{"compound": "Ti₂CuAl", "space_group": "Cmmm, no. 65", "method": "r2SCAN meta-GGA", "average volume per atom [Å3/atom]": 15}